Relaxed structures from a DFT study of CH4 adsorbed on Ni/Si-terminated NiSi(111) precovered with 5.2 CH3 per nm²

They can include metastable forms and reference structures, such as a clean host or a free molecule. Learned potentials proposed many of the starting structures, and made any amorphous part.

A slab (C7H22Ni42Si48), relaxed in rev-vdW-DF2 with the first 51 atoms held:
119
Lattice="12.2077 0 0 -3.6401 9.4845 0 0 0 25" pbc="T T F"
Si 10.925 0.632 6
Si 5.643 3.794 6
Si 0.36 6.955 6
Ni 10.224 2.833 6.214
Ni 4.942 5.995 6.214
Ni -0.341 9.156 6.214
Si 5.426 0.475 6.349
Si 0.144 3.637 6.349
Si 7.069 6.798 6.349
Si 1.746 1.488 6.425
Si 8.671 4.65 6.425
Si 3.389 7.811 6.425
Ni 3.874 2.291 6.56
Ni -1.409 5.453 6.56
Ni 5.516 8.614 6.56
Si 8.455 1.331 6.774
Si 3.172 4.492 6.774
Si -2.11 7.654 6.774
Ni 6.365 2.25 7.511
Ni 1.083 5.412 7.511
Ni 8.008 8.573 7.511
Ni -0.119 1.743 7.78
Ni 6.806 4.905 7.78
Ni 1.523 8.066 7.78
Si 9.998 2.662 8.517
Si 4.716 5.824 8.517
Si -0.567 8.985 8.517
Ni 2.372 1.702 8.731
Ni 9.297 4.863 8.731
Ni 4.015 8.025 8.731
Si 6.102 0.357 8.942
Si 4.499 2.505 8.866
Si 0.82 3.518 8.942
Si -0.783 5.667 8.866
Si 7.745 6.68 8.942
Si 6.142 8.828 8.866
Ni 8.229 1.16 9.077
Ni 2.947 4.321 9.077
Ni -2.336 7.483 9.077
Si 0.603 0.2 9.291
Si 7.528 3.361 9.291
Si 2.246 6.522 9.291
Ni 10.721 1.119 10.028
Ni 5.438 4.28 10.028
Ni 0.156 7.441 10.028
Ni 4.236 0.612 10.296
Ni -1.046 3.773 10.296
Ni 5.879 6.934 10.296
Si 2.147 1.531 11.033
Si 9.072 4.692 11.033
Si 3.789 7.854 11.033
Ni 6.71 0.576 11.237
Ni 1.428 3.737 11.236
Ni 8.353 6.899 11.239
Si 8.865 1.355 11.449
Si 3.582 4.516 11.45
Si 5.157 2.392 11.452
Ni 7.32 3.156 11.532
Si -0.125 5.553 11.452
Ni 2.038 6.318 11.532
Si -1.7 7.677 11.45
Si 6.8 8.715 11.452
Ni -3.245 9.479 11.533
Si -0.307 2.215 11.751
Si 6.618 5.377 11.752
Si 1.335 8.538 11.752
Ni 9.731 3.118 12.707
Ni 4.447 6.28 12.707
Ni -0.836 9.441 12.709
Ni 3.283 2.642 12.848
Ni -2 5.803 12.85
Ni 4.925 8.965 12.847
Si 6.508 0.276 13.609
Ni 5.782 2.538 13.632
Si 1.226 3.437 13.607
Ni 0.501 5.7 13.63
Si 8.149 6.597 13.612
Ni 7.425 8.858 13.631
Si 0.898 0.312 13.826
Si 7.824 3.476 13.821
Si 2.542 6.638 13.824
Ni -0.569 1.938 13.908
Ni 6.354 5.101 13.911
Ni 1.073 8.263 13.91
Si 9.516 1.115 14.19
Si 4.231 4.277 14.193
Si -1.05 7.438 14.193
Si 4.159 1.039 14.318
Si -1.121 4.199 14.316
Si 5.798 7.362 14.318
C 8.948 1.26 16.023
C 3.647 4.413 16.023
C -1.623 7.573 16.028
H 8.013 0.711 16.202
C 3.878 1.05 16.201
H 2.72 3.846 16.19
C -1.391 4.209 16.201
H -2.534 6.983 16.205
C 5.496 7.387 16.197
H 8.79 2.305 16.319
H 3.466 5.455 16.321
H -1.827 8.611 16.32
H 4.488 7.766 16.43
H 2.861 1.394 16.45
H 9.803 4.55 16.458
H 4.019 0.043 16.62
H 10.965 3.203 16.619
H 5.598 6.379 16.622
H 9.738 0.838 16.664
H 4.605 1.723 16.677
H 4.437 4.003 16.671
H -0.661 4.885 16.669
H -0.817 7.186 16.672
H 6.239 8.038 16.679
H 7.08 4.258 16.98
C 7.271 4.458 18.043
H 7.826 5.4 18.142
H 7.862 3.639 18.47
H 6.318 4.541 18.579

A slab (C7H22Ni42Si48), relaxed in rev-vdW-DF2 with the first 51 atoms held:
119
Lattice="12.2077 0 0 -3.6401 9.4845 0 0 0 25" pbc="T T F"
Si 10.925 0.632 6
Si 5.643 3.794 6
Si 0.36 6.955 6
Ni 10.224 2.833 6.214
Ni 4.942 5.995 6.214
Ni -0.341 9.156 6.214
Si 5.426 0.475 6.349
Si 0.144 3.637 6.349
Si 7.069 6.798 6.349
Si 1.746 1.488 6.425
Si 8.671 4.65 6.425
Si 3.389 7.811 6.425
Ni 3.874 2.291 6.56
Ni -1.409 5.453 6.56
Ni 5.516 8.614 6.56
Si 8.455 1.331 6.774
Si 3.172 4.492 6.774
Si -2.11 7.654 6.774
Ni 6.365 2.25 7.511
Ni 1.083 5.412 7.511
Ni 8.008 8.573 7.511
Ni -0.119 1.743 7.78
Ni 6.806 4.905 7.78
Ni 1.523 8.066 7.78
Si 9.998 2.662 8.517
Si 4.716 5.824 8.517
Si -0.567 8.985 8.517
Ni 2.372 1.702 8.731
Ni 9.297 4.863 8.731
Ni 4.015 8.025 8.731
Si 6.102 0.357 8.942
Si 4.499 2.505 8.866
Si 0.82 3.518 8.942
Si -0.783 5.667 8.866
Si 7.745 6.68 8.942
Si 6.142 8.828 8.866
Ni 8.229 1.16 9.077
Ni 2.947 4.321 9.077
Ni -2.336 7.483 9.077
Si 0.603 0.2 9.291
Si 7.528 3.361 9.291
Si 2.246 6.522 9.291
Ni 10.721 1.119 10.028
Ni 5.438 4.28 10.028
Ni 0.156 7.441 10.028
Ni 4.236 0.612 10.296
Ni -1.046 3.773 10.296
Ni 5.879 6.934 10.296
Si 2.147 1.531 11.033
Si 9.072 4.692 11.033
Si 3.789 7.854 11.033
Ni 1.424 3.73 11.25
Ni 8.371 6.906 11.188
Ni 6.71 0.594 11.274
Si 8.867 1.382 11.429
Si 5.16 2.402 11.395
Si 3.572 4.524 11.443
Si -1.702 7.678 11.447
Ni 0.387 0.003 11.54
Si -0.131 5.547 11.458
Ni 2.03 6.323 11.536
Si 6.81 8.712 11.466
Ni 7.324 3.22 11.629
Si -0.343 2.217 11.769
Si 6.627 5.41 11.751
Si 1.332 8.541 11.752
Ni 9.746 3.176 12.656
Ni 4.468 6.255 12.721
Ni -0.845 9.429 12.707
Ni 3.288 2.627 12.823
Ni 4.919 8.923 12.824
Ni -2.008 5.804 12.871
Si 8.186 6.715 13.536
Si 6.503 0.222 13.638
Ni 5.745 2.443 13.559
Si 1.239 3.417 13.614
Ni 0.504 5.685 13.633
Ni 7.387 8.901 13.679
Si 0.891 0.309 13.832
Si 2.552 6.582 13.836
Ni -0.586 1.938 13.937
Ni 6.491 4.998 13.892
Ni 1.076 8.22 13.906
Si 9.462 1.21 13.993
Si 7.84 3.043 14.092
Si 4.296 4.251 14.139
Si -1.055 7.434 14.201
Si 4.132 1.002 14.309
Si -1.098 4.196 14.318
Si 5.82 7.304 14.299
C 7.638 4.088 15.722
H 6.837 4.89 15.73
C 3.821 4.379 16.001
C -1.631 7.563 16.036
H 8.556 4.582 16.053
C 3.813 1.033 16.186
H 2.886 3.842 16.212
C -1.228 4.074 16.221
H -2.573 7.019 16.196
C 5.493 7.491 16.168
H 3.696 5.423 16.315
H 4.414 7.625 16.343
H -1.788 8.603 16.348
H 2.782 1.35 16.409
H 10.393 3.195 16.526
H 7.283 3.375 16.483
H 6.014 8.39 16.528
H 3.977 0.036 16.619
H 4.625 3.933 16.608
H -0.206 3.956 16.614
H 7.104 0.786 16.692
H 4.509 1.731 16.67
H -1.663 4.972 16.68
H -0.846 7.126 16.674
H 5.839 6.628 16.756
C 7.302 0.813 17.773
H 8.372 0.989 17.942
H 6.719 1.619 18.236
H 3.373 9.339 18.22

A slab (C7H22Ni42Si48), relaxed in rev-vdW-DF2 with the first 51 atoms held:
119
Lattice="12.2077 0 0 -3.6401 9.4845 0 0 0 25" pbc="T T F"
Si 10.925 0.632 6
Si 5.643 3.794 6
Si 0.36 6.955 6
Ni 10.224 2.833 6.214
Ni 4.942 5.995 6.214
Ni -0.341 9.156 6.214
Si 5.426 0.475 6.349
Si 0.144 3.637 6.349
Si 7.069 6.798 6.349
Si 1.746 1.488 6.425
Si 8.671 4.65 6.425
Si 3.389 7.811 6.425
Ni 3.874 2.291 6.56
Ni -1.409 5.453 6.56
Ni 5.516 8.614 6.56
Si 8.455 1.331 6.774
Si 3.172 4.492 6.774
Si -2.11 7.654 6.774
Ni 6.365 2.25 7.511
Ni 1.083 5.412 7.511
Ni 8.008 8.573 7.511
Ni -0.119 1.743 7.78
Ni 6.806 4.905 7.78
Ni 1.523 8.066 7.78
Si 9.998 2.662 8.517
Si 4.716 5.824 8.517
Si -0.567 8.985 8.517
Ni 2.372 1.702 8.731
Ni 9.297 4.863 8.731
Ni 4.015 8.025 8.731
Si 6.102 0.357 8.942
Si 4.499 2.505 8.866
Si 0.82 3.518 8.942
Si -0.783 5.667 8.866
Si 7.745 6.68 8.942
Si 6.142 8.828 8.866
Ni 8.229 1.16 9.077
Ni 2.947 4.321 9.077
Ni -2.336 7.483 9.077
Si 0.603 0.2 9.291
Si 7.528 3.361 9.291
Si 2.246 6.522 9.291
Ni 10.721 1.119 10.028
Ni 5.438 4.28 10.028
Ni 0.156 7.441 10.028
Ni 4.236 0.612 10.296
Ni -1.046 3.773 10.296
Ni 5.879 6.934 10.296
Si 2.147 1.531 11.033
Si 9.072 4.692 11.033
Si 3.789 7.854 11.033
Ni 6.711 0.576 11.236
Ni 1.428 3.738 11.239
Ni 8.353 6.899 11.237
Si 8.865 1.355 11.45
Si 3.582 4.516 11.45
Si -1.701 7.678 11.449
Si 5.158 2.392 11.452
Ni 7.321 3.156 11.532
Si -0.125 5.553 11.452
Ni 2.038 6.318 11.533
Si 6.8 8.715 11.452
Ni -3.245 9.479 11.532
Si -0.307 2.215 11.752
Si 6.618 5.377 11.752
Si 1.336 8.538 11.751
Ni 9.73 3.118 12.707
Ni 4.447 6.279 12.709
Ni -0.835 9.441 12.707
Ni 3.283 2.642 12.849
Ni -2 5.803 12.848
Ni 4.925 8.965 12.848
Si 6.508 0.275 13.607
Ni 5.783 2.538 13.631
Si 1.225 3.435 13.611
Ni 0.5 5.696 13.631
Si 8.151 6.599 13.61
Ni 7.425 8.86 13.631
Si 0.899 0.313 13.822
Si 7.824 3.478 13.824
Si 2.541 6.635 13.826
Ni -0.571 1.938 13.91
Ni 6.355 5.102 13.91
Ni 1.074 8.262 13.908
Si 9.514 1.115 14.193
Si 4.233 4.277 14.193
Si -1.049 7.438 14.19
Si 4.161 1.038 14.316
Si -1.126 4.199 14.318
Si 5.801 7.363 14.318
C 8.927 1.254 16.022
C 3.661 4.414 16.027
C -1.616 7.58 16.023
H 7.999 0.689 16.188
C 3.885 1.051 16.2
H 2.748 3.829 16.207
C -1.42 4.22 16.199
H -2.548 7.024 16.202
C 5.52 7.376 16.201
H 8.749 2.296 16.318
H 3.463 5.453 16.319
H -1.78 8.623 16.32
H 9.778 4.59 16.437
H 2.871 1.399 16.452
H 4.503 7.715 16.45
H 4.024 0.044 16.62
H 10.9 3.212 16.622
H 5.667 6.371 16.622
H 9.715 0.842 16.672
H 4.616 1.723 16.671
H 4.466 4.024 16.67
H -0.68 4.876 16.678
H -0.824 7.161 16.664
H 6.244 8.055 16.674
H 0.13 1.088 16.989
C 0.126 0.847 18.061
H 8.37 9.291 18.195
H 1.137 0.968 18.469
H -0.562 1.518 18.589

A slab (C7H22Ni42Si48), relaxed in rev-vdW-DF2 with the first 51 atoms held:
119
Lattice="12.2077 0 0 -3.6401 9.4845 0 0 0 25" pbc="T T F"
Si 10.925 0.632 6
Si 5.643 3.794 6
Si 0.36 6.955 6
Ni 10.224 2.833 6.214
Ni 4.942 5.995 6.214
Ni -0.341 9.156 6.214
Si 5.426 0.475 6.349
Si 0.144 3.637 6.349
Si 7.069 6.798 6.349
Si 1.746 1.488 6.425
Si 8.671 4.65 6.425
Si 3.389 7.811 6.425
Ni 3.874 2.291 6.56
Ni -1.409 5.453 6.56
Ni 5.516 8.614 6.56
Si 8.455 1.331 6.774
Si 3.172 4.492 6.774
Si -2.11 7.654 6.774
Ni 6.365 2.25 7.511
Ni 1.083 5.412 7.511
Ni 8.008 8.573 7.511
Ni -0.119 1.743 7.78
Ni 6.806 4.905 7.78
Ni 1.523 8.066 7.78
Si 9.998 2.662 8.517
Si 4.716 5.824 8.517
Si -0.567 8.985 8.517
Ni 2.372 1.702 8.731
Ni 9.297 4.863 8.731
Ni 4.015 8.025 8.731
Si 6.102 0.357 8.942
Si 4.499 2.505 8.866
Si 0.82 3.518 8.942
Si -0.783 5.667 8.866
Si 7.745 6.68 8.942
Si 6.142 8.828 8.866
Ni 8.229 1.16 9.077
Ni 2.947 4.321 9.077
Ni -2.336 7.483 9.077
Si 0.603 0.2 9.291
Si 7.528 3.361 9.291
Si 2.246 6.522 9.291
Ni 10.721 1.119 10.028
Ni 5.438 4.28 10.028
Ni 0.156 7.441 10.028
Ni 4.236 0.612 10.296
Ni -1.046 3.773 10.296
Ni 5.879 6.934 10.296
Si 2.147 1.531 11.033
Si 9.072 4.692 11.033
Si 3.789 7.854 11.033
Ni 6.728 0.583 11.191
Ni 1.428 3.756 11.274
Ni 8.349 6.891 11.25
Si 8.863 1.354 11.448
Si 3.584 4.543 11.429
Si -0.122 5.564 11.394
Si -1.711 7.685 11.444
Ni 0.387 0 11.535
Si 5.168 2.389 11.463
Ni 7.312 3.164 11.539
Si 6.794 8.709 11.458
Ni 2.042 6.382 11.628
Si -0.309 2.218 11.751
Si 6.582 5.378 11.768
Si 1.345 8.572 11.753
Ni 9.722 3.106 12.707
Ni 4.462 6.337 12.658
Ni -0.814 9.418 12.72
Ni 3.278 2.599 12.821
Ni -1.994 5.788 12.823
Ni 4.918 8.965 12.872
Si 6.543 0.386 13.541
Si 1.224 3.386 13.64
Ni 0.463 5.606 13.558
Si 8.164 6.577 13.614
Ni 7.43 8.845 13.632
Ni 5.746 2.575 13.675
Si 0.911 0.257 13.835
Si 7.817 3.469 13.828
Ni -0.564 1.897 13.906
Ni 6.339 5.098 13.935
Ni 1.207 8.159 13.895
Si 4.179 4.369 13.991
Si 2.557 6.204 14.096
Si -0.988 7.413 14.138
Si 9.512 1.111 14.199
Si 4.177 0.983 14.301
Si -1.147 4.162 14.308
Si 5.829 7.356 14.318
C 2.353 7.228 15.738
H 1.553 8.029 15.75
C 8.939 1.244 16.034
C -1.467 7.54 15.999
H 3.27 7.717 16.078
H 7.991 0.711 16.196
C 3.84 1.186 16.167
C -1.447 4.192 16.188
H -2.409 7.015 16.206
C 5.701 7.238 16.222
H 2.763 1.346 16.332
H 8.793 2.285 16.347
H -1.58 8.585 16.317
H 9.744 4.543 16.428
H 4.38 2.075 16.528
H 5.115 6.359 16.531
H 1.995 6.504 16.49
H 10.896 3.188 16.614
H -0.67 7.082 16.607
H 6.723 7.123 16.615
H 9.72 0.799 16.671
H -0.721 4.864 16.666
H 5.264 8.138 16.676
H 4.161 0.319 16.763
H 6.425 3.848 16.882
C 6.578 3.802 17.968
H 7.475 4.376 18.235
H 6.71 2.757 18.275
H 5.708 4.229 18.481
